Compound & Case & Method & Remark & Piezoelectric coefficient e$_{31}$ [C/m²] & Piezoelectric coefficient e$_{32}$ [C/m²] & Piezoelectric coefficient e$_{15}$ [C/m²] & Piezoelectric coefficient e$_{24}$ [C/m²] \\
\hline
polar orthorhombic (Pca21) Hf0.5Zr0.5O2 with Li on 6.25% of the cation sites and compensating vacancies on 4.69% of the O sites & stress-free, one quasi-random Hf15Zr15Li2O61 cell, single domain, axis 1 the long one and 3 along the polarization as counted from fluorite & DFT (PBEsol) & not checked against measurements; the polar phase is strongly distorted & 1.20 & -1.07 & 0.20 & 0.91 \\
polar orthorhombic (space group No. 29) Hf$_{0.5}$Zr$_{0.5}$O$_2$ co-substituted with La (12.5% of cation sites) and Ti (6.25% of cation sites) plus compensating O-site vacancies (3.12% of O sites) & mechanically free, single Hf$_{13}$Zr$_{13}$La$_4$Ti$_2$O$_{62}$ SQS, monodomain, long axis as 1, polarization as 3, sign of P taken from the fluorite reference & DFT-LDA & not checked against measurements; the polar phase is strongly distorted & 1.09 & 0.30 & 0.35 & 0.95 \\